First-principles data

HSE06 gives chlorine on the sulfur site (ClS) in rhombohedral KScS2 (R-3m) (1 in 14) (remark: doubtful: it includes the strain energy of another functional's geometry) a substitution energy E_sub of 0.70 eV.
r2SCAN predicts that trigonal SrCu2SnSb2 (P-3m1) has a unit cell dimension a of 4.471 angstrom and a c lattice constant of 8.605 angstrom.
HSE06 gives Sr substituting for Ba in BaPt2Ga2 (I4/mmm) (1 in 5) a density of electronic states g(E) within roughly 0.4 eV on either side of the Fermi level of 0.439 states/eV per atom.
MACE-MPA-0 (machine-learned potential) gives ScHfRuCo (F-43m) (remark: without LO-TO splitting) a highest-frequency Γ mode without LO–TO splitting of 231 cm^-1.